Al6As2PSb3 (P31m) / r2SCAN meta-GGA / hole mass (harmonic mean over directions) 0.273 m_e / shear modulus (Hill average) 37.43 GPa / Young's modulus (Hill average) 94.19 GPa / highest zone-centre vibration of the computed cell 402.8 cm⁻¹ / energy of mixing from Al2AsSb and Al2PSb in the P3m1 structure -0.990 meV/atom
HfNbC2 (P4/mmm), Y replacing Hf (Y_{Hf}), 1 out of 8 / DFT (PBEsol) / substitution energy 1.86 eV
ordered In0.5Ga0.5S (P6_3mc) / PBE+D3(BJ) / lattice constant a 3.727 Å / lattice constant c 15.85 Å / density 4.332 g/cm³ / mean distance to the nearest neighbour 2.445 Å / mean spacing of the layers 7.923 Å
La2Y2Lu2O9 (P3m1), neutral Lu-on-Y antisite defect (Lu_{Y}) (site 1 of 2), 45-site supercell / HSE06+D3(BJ)-ATM / calculated widest gap near the Fermi level 5.103 eV / calculated gap between filled and empty levels 5.103 eV
(110)-oriented Li2CaSi surface (P4/mmm), film thickness 10.0 Å / PW91 (remark: doubtful: it includes the strain energy of another functional's geometry) / surface energy 0.37 J/m2
WHfSTe3, neutral S vacancy defect (Vac_{S}) in a sheet, 36 atoms per supercell, pure elements as reference / DFT (PBEsol) / formation energy 3.13 eV
B2 RuAl (Pm-3m), (110) surface, 12.6 Å film / DFT (PBEsol) / work function 4.80 eV
(110)-oriented MnFe surface (P4/mmm), film thickness 10.3 Å / MACE-MPA-0 (machine-learned potential) / surface energy 2.82 J/m2
Ru2Ir, (0001) film, about 13 Å thick ({111} on the underlying cubic axes), with Fe for the outermost Ru / revPBE / calculated band gap 0.00 eV
B11 TiCu / DFT (PBEsol) / density of states within about 0.2 eV of the Fermi level 0.623 states/eV per atom / mean Fermi velocity 3.799 10⁵ m/s
Ni4As3Bi (Imm2) / DFT (PBEsol) / lattice constant a 3.665 Å / lattice constant b 11.08 Å / lattice constant c 5.913 Å / density 9.245 g/cm³ / mean distance to the nearest neighbour 2.416 Å / shortest distance between two atoms 2.320 Å
(010)-oriented MoAg surface (P2_1/m), film thickness 12.3 Å / r2SCAN+SOC (remark: doubtful: it includes the strain energy of another functional's geometry) / surface energy 1.94 J/m2